Task: estimate the rVV10 result for W2Co3Ir in R-3m, no. 166 (remark: doubtful: it includes the strain energy of another functional's geometry).
Answer: mixing energy relative to WCo2 and WIr2 in the Fd-3m structure -63.95 meV/atom

Q: What does r2SCAN give for WCoIr in Imma, no. 74 (remark: doubtful: the cell and its end members may not have kept one structure)?
A: The mixing energy relative to WCo2 and WIr2 in the Fd-3m structure is -120.6 meV/atom.